r2SCAN predicts that a (100) slab of Ga3 In1 O6 in Cm has a surface energy of 0.63 J/m2.
r2SCAN predicts that Ba6 F34 Mg11 in P-1 has a shear modulus of 38 GPa and a Young's modulus of 96 GPa.
r2SCAN predicts that Ag1 Al1 O4 Zn2 in I-42m has a net moment of 0.00 μB/atom.
r2SCAN gives a (0001) slab of Ba3 Ca1 Ir2 O9 in P-3m1 a work function of 1.89 eV.
PBEsol predicts that As1 C1 Zr2 in P6_3/mmc has a shear modulus of 82 GPa and a Young's modulus of 214 GPa.
r2SCAN gives Mn1 Si1 Ta1 in P-62m a shear modulus of 112 GPa and a Young's modulus of 275 GPa.
strained cells' stresses (r2SCAN+rVV10) predicts that ZnAlPS in R3m has a longitudinal modulus, as AMSET was given it of 143 GPa.
HSE06 gives Cd5 Li2 O5 in Amm2 a theoretical band gap of 0.00 eV.
r2SCAN, for the best-conducting or the mean polarisation predicts that Rb2LaNb2O7 in Cmcm has a photon energy at which transitions between bands give an ε2 of 1 for the best-conducting or the mean polarisation of 0.69 eV and an energy of the lowest plasmon for the best-conducting or the mean polarisation of 1.49 eV.
r2SCAN predicts that HgMn2Te4 in Fd-3m has a volume of 29.4 Å³/atom.
r2SCAN with the gap of HSE06, with independent particles predicts that YNiO3 in Pnma has a film's extinction coefficient k at 365 nm of 1.29 and a film's refractive index n at 365 nm of 1.64.
As measured, Fe3Al (Fm-3m) has a density of 6.648 g/cm³ (X-ray). r2SCAN predicts that L12 Fe3Al in Pm-3m has a density of 6.68 g/cm³, an energy above competing phases of 12 meV/atom, a cohesive energy of 4.57 eV/atom and a states at Fermi level of 0.38 per eV per atom.
r2SCAN+U predicts that Ni5ZrO4(BO3)2 in Pnma has a net moment of 0.00 μB/atom.
r2SCAN+rVV10 predicts that Nd3 O7 Ta1 in Cmcm has a shear modulus of 83 GPa and a Young's modulus of 209 GPa.
r2SCAN predicts that the (210) surface of antiperovskite Er3TlC in Pm-3m has a surface energy of 1.64 J/m2.
r2SCAN gives IrGeAs in Pmn21 a net moment of 0.00 μB/atom.
PBEsol gives a (111) slab of Ga3 Nb5 in I4/mcm a work function of 4.23 eV.
When PbS (Fm-3m) is measured, the electronic permittivity is 16.8 (rocksalt, 300 K). r2SCAN with independent particles and HSE06's gap predicts that rock salt PbS (gap: HSE06, wavelength: 248, thickness: 500) has a spread of the onset of absorption between polarisations of 0.00 eV, an absorption coefficient at 248 nm of 143.98 per μm, a limiting solar efficiency of a film 500 nm thick of 25.0 % and an electronic permittivity by independent particles of 13.25.
DD-r2SCANH with spin-orbit coupling gives Hg1 Mg1 S2 in P-4m2 an excess of the least direct gap over the band gap by DD-r2SCANH of 0.00 eV.
r2SCAN with the coupling to phonons gives Ti2GaN MAX phase a Sommerfeld coefficient γ in r2SCAN, with any correction for spin-orbit coupling of 5.03 mJ/(mol K²).
r2SCAN+rVV10 predicts that the (001) surface of HfNbSn in I4/mmm has a work function of 3.82 eV.
r2SCAN gives a (110) slab of triclinic Rb-feldspar (RbAlSi3O8) (remark: perhaps lowered by a distortion) a surface energy of 1.02 J/m2.
linear response in r2SCAN gives Cu4 Rh1 in I4/m an electron-phonon coupling λ in r2SCAN, with any correction for spin-orbit coupling of 0.11.
In the lab, the (110) surface of Si (Fd-3m) shows a surface energy of 1.81 J/m² (single crystal, (110) face, double cantilever beam). r2SCAN gives a (110) slab of diamond cubic Si a surface energy of 1.73 J/m2.
r2SCAN+rVV10, from the Fermi surface gives LaRu2Ge2 in I4/mmm a mean plasma frequency of 4.05 eV.
r2SCAN+rVV10 gives Zr2ZnIn3 in Cmmm a density of 7.97 g/cm³, an energy above competing phases of 5 meV/atom, a cohesive energy of 4.01 eV/atom and a states at Fermi level of 0.41 per eV per atom.
r2SCAN with independent particles and HSE06's gap, at 589 nm predicts that Al1 N2 Y1 in Pna2_1 has a birefringence at 589 nm, if that lies below the direct gap of 0.058 and a refractive index at 589 nm, if that lies below the direct gap of 2.33.
In experiments on NiAl (Pm-3m), the formation enthalpy is -118 kJ/mol (β′, 298 K). PBEsol predicts that B2 NiAl has an energy of formation of -0.67 eV/atom.
r2SCAN gives Sr2MgGe2O7 in P-421m a bulk modulus of 84 GPa.
r2SCAN, for the best-conducting or the mean polarisation gives O7 W2 Y2 in R3m (remark: above a zero of ε1 at 1.12 eV that is too damped to count) an energy of the lowest plasmon for the best-conducting or the mean polarisation of 14.23 eV.
Boltzmann equation in the hybrid HSE06 predicts that Al1 In2 N3 in Cmc2_1 (temperature: 300) has a mean lattice thermal conductivity at 300 K by the Boltzmann equation in HSE06 of 52.81 W/(m K), a lattice thermal conductivity in its worst direction at 300 K by the Boltzmann equation in HSE06 of 47.77 W/(m K), a ratio of the best direction's lattice thermal conductivity to the worst's at 300 K by the Boltzmann equation in HSE06 of 1.18, a mean width of the phonons, as a share of their frequency, at 300 K by the Boltzmann equation in HSE06 of 0.40 % and a share of the lattice thermal conductivity that is tunnelling between modes at 300 K by the Boltzmann equation in HSE06 of 0.00 %.
r2SCAN predicts that TbSnTe in P4/nmm has a shear modulus of 35 GPa and a Young's modulus of 88 GPa.